| crystal | system | method | remark | result |
|---|---|---|---|---|
| the reaction SiH3CH3* → SiH2CH3* + H* on Si-terminated Mo3Si(110) precovered with 11.1 C per nm² | 1.35 nm² cell | rev-vdW-DF2 | this method missed its lab check on clean surfaces' barriers; the surface itself rearranges; the layer rearranges into a lower form than its reference; the layer has a lower arrangement that the search missed; counts from the reactant's rearranged layer; may include a further rebuilding of the surface | reverse activation barrier from the separately adsorbed products 1.16 eV |
| the reaction SiH3Cl* → SiH3* + Cl* on Ni-terminated δ-Ni2Si(100) (axes b < a < c) precovered with 2.9 PF3 per nm² | 1.05 nm² cell | RPBE//rev-vdW-DF2 | the layer rearranges into a higher form than its reference, and a lower one may exist; the barrier may be too high, as the path starts above the reactants' lowest state | reverse activation barrier from the separately adsorbed products 1.04 eV |
| SiH<sub>2</sub>Cl<sub>2</sub>* → SiH<sub>2</sub>Cl* + Cl* on Ni/Si-terminated NiSi(111) with 2.6 preadsorbed PF<sub>3</sub> per nm² | 1.16 nm² cell | RPBE//rev-vdW-DF2 | the saddle is mainly another motion than the bond's breaking | reverse activation barrier from the separately adsorbed products 1.93 eV; energy of the transition state relative to the gas-phase reactant 1.36 eV |
| step CH<sub>3</sub>CH<sub>2</sub>OH* → CH<sub>3</sub>CHOH* + H* on DMPD-precovered Ru(0001) (1.3 DMPD/nm²) | 1.59 nm² cell, dmpd: 2,4-dimethylpentadienyl | RPBE//rev-vdW-DF2 | - | reverse activation barrier from the separately adsorbed products 0.71 eV |
| conversion of one adsorbed Si<sub>2</sub>H<sub>6</sub> to 2 adsorbed SiH<sub>3</sub> species on the molybdenum (321) surface precovered by (CH<sub>3</sub>)<sub>3</sub>CN at an areal density of 3.0 per nm² | 1.67 nm² cell | r2SCAN+rVV10//rev-vdW-DF2 | the same calculation in rev-vdW-DF2 missed its lab check on clean surfaces' barriers; the layer has a lower arrangement that the search missed; the layer rearranges into a higher form than its reference, and a lower one may exist; the search may have missed a lower arrangement of the layer; the path may rise further; only an estimate, as no saddle converged; further bonds break past the saddle | reverse activation barrier from the separately adsorbed products 3.56 eV; energy of the transition state relative to the gas-phase reactant -2.33 eV |
| HCOOH* → HCOO* + H* on Ir(111) with 1.9 hfac ligands per nm² preadsorbed | 1.61 nm² cell, hfac: hexafluoroacetylacetonate | RPBE//rev-vdW-DF2 | - | reverse activation barrier from the separately adsorbed products 0.80 eV |
| splitting of surface-bound WO<sub>2</sub>Cl<sub>2</sub> into adsorbed WO<sub>2</sub>Cl and one chlorine adatom on the silicon-terminated (112) face of tetragonal WSi<sub>2</sub> precovered with 12.9 oxygen atoms per square nanometer | 1.24 nm² cell | rev-vdW-DF2 | this method missed its lab check on clean surfaces' barriers; the surface itself rearranges; the layer rearranges into a higher form than its reference, and a lower one may exist; may include a further rebuilding of the surface | reverse activation barrier from the separately adsorbed products 2.19 eV |
| step NH<sub>3</sub>* + F* → NH<sub>2</sub>* + HF* on Rh(111) with a preadsorbed F coverage of 11.9 nm⁻² | 1.01 nm² cell | r2SCAN+rVV10//rev-vdW-DF2 | the same calculation in rev-vdW-DF2 missed its lab check on clean surfaces' barriers; an adsorbed state may be short-lived; the layer rearranges into a higher form than its reference, and a lower one may exist; the barrier may be too high, as the path starts above the reactants' lowest state; the saddle has no imaginary mode on a rigid slab; the slab's lower magnetic state isn't used | reverse activation barrier from the separately adsorbed products 1.71 eV |
| elementary step SiH<sub>2</sub>Cl<sub>2</sub>* → SiH<sub>2</sub>Cl* + Cl* on the Si termination of CoSi<sub>2</sub>(111) at 5.4 nm⁻² Co precoverage | 1.12 nm² cell | RPBE//rev-vdW-DF2 | the barrier may be far too high, as the path may not begin at the reactant's lowest pose; the program warned about an electronic state | reverse activation barrier from the separately adsorbed products 2.02 eV; energy of the transition state relative to the gas-phase reactant 0.37 eV |
| Si<sub>3</sub>H<sub>8</sub>* → SiH<sub>3</sub>SiH<sub>2</sub>SiH<sub>2</sub>* + H* step on a CoSi(100) slab with Co/Si termination and 2.6 acac per nm² already adsorbed | 1.56 nm² cell, acac: acetylacetonate | RPBE//rev-vdW-DF2 | the top lies below the separated reactants or products | reverse activation barrier from the separately adsorbed products -0.41 eV; energy of the transition state relative to the gas-phase reactant -0.26 eV |
| the reaction SiH2Cl2* → SiHCl2* + H* on Ru/Si-terminated CsCl-type RuSi(110) precovered with 14.4 Si per nm² | 0.97 nm² cell | RPBE//rev-vdW-DF2 | the surface itself rearranges | reverse activation barrier from the separately adsorbed products 1.23 eV |
| reaction SiH<sub>2</sub>I<sub>2</sub>* → SiH<sub>2</sub>I* + I* on Si-terminated NbSi<sub>2</sub>(10-12) precovered with 3.9 N(CH<sub>3</sub>)<sub>2</sub> per nm² | 1.53 nm² cell | rev-vdW-DF2 | this method missed its lab check on clean surfaces' barriers; the layer rearranges into a higher form than its reference, and a lower one may exist; only an estimate, as no saddle converged | reverse activation barrier from the separately adsorbed products 1.82 eV |
| SiH<sub>2</sub>I<sub>2</sub>* → SiH<sub>2</sub>I* + I* on Si-terminated RhSi(011) (MnP type, b < a < c) with 8.8 Cl nm⁻² preadsorbed | 1.58 nm² cell | RPBE//rev-vdW-DF2 | a lower path may have been missed | reverse activation barrier from the separately adsorbed products 1.37 eV |
| the reaction SiH3CH3* → SiH2CH3* + H* on Si-terminated TaSi2(10-12) precovered with 3.9 N(CH3)2 per nm² | 1.53 nm² cell | RPBE//rev-vdW-DF2 | the surface itself rearranges; the layer rearranges into a higher form than its reference, and a lower one may exist; getting through the layer probably has a higher barrier | reverse activation barrier from the separately adsorbed products 0.87 eV; energy of the transition state relative to the gas-phase reactant 0.91 eV; energy of the transition state less that on the clean surface, both relative to the gas 0.91 eV |
| reaction Si<sub>2</sub>H<sub>6</sub>* → SiH<sub>3</sub>SiH<sub>2</sub>* + H* on Si-terminated NiSi<sub>2</sub>(111) precovered with 5.2 CH<sub>2</sub>CHCH<sub>2</sub> per nm² | 1.15 nm² cell | optB88-vdW//rev-vdW-DF2 | the same calculation in rev-vdW-DF2 missed its lab check on clean surfaces' barriers; the surface itself rearranges; the layer rearranges into a higher form than its reference, and a lower one may exist; the layer has a lower arrangement that the search missed; counts from the reactant's rearranged layer; the search may have missed a lower arrangement of the layer | reverse activation barrier from the separately adsorbed products 1.81 eV |